CoNi2RuCu3 (Imm2) by PET-OMat-S (machine-learned potential) → transverse acoustic velocity vT in polycrystalline form 2.669 km s⁻¹, Debye temperature (elastic) 391.9 K
Hf2Ta5NbC6 (Cm), close pair by GGA-PBEsol → N(E) within ~0.4 eV of EF 0.430 states/eV per atom, defect pairing energy (negative when pairing is favourable) 0.072 eV
SrSnO3 (Imma), Si_O defect (3-fold site), substitution level 1/18 by PBE0 (remark: doubtful) → computed largest energy gap near the Fermi level 1.581 eV [experiment: undoped SrSnO3 (orthorhombic perovskite, Pnma): band gap 4.27 eV (indirect)]
AuIn3 (Pmmn), (100) surface, 10.4 Å film by r²SCAN → N(E) within ~0.2 eV of EF 0.427 states/eV per atom
In3GaSe2S2 (Cm), Va_In^0 defect (next to 1 In, 2 S and 1 Se), 24-atom supercell by r2SCAN+D3(BJ) → mean outward displacement of first-shell atoms from the defect site -0.006 Å, largest host-atom relaxation distance 0.793 Å
CdI2, neutral Cd vacancy in a sheet, 36-atom cell by r2SCAN+rVV10 → total magnetization of the cell 1.988 μB, maximum atom-resolved spin moment 0.170 μB
W4AlSe8 (F-43m), Cl substituting for Se (4-fold site), 1 in 16 by HISS (remark: doubtful: the cells may differ in a second way, such as a distortion that only some of them made, so their differences needn't come from the stated change) → N(E) within ~0.4 eV of EF 0.230 states/eV per atom
Pd2Ge (P31m), Li_Pd defect (11-fold site), substitution level 1/18 by GGA-PBEsol → N(E) within ~0.4 eV of EF 0.206 states/eV per atom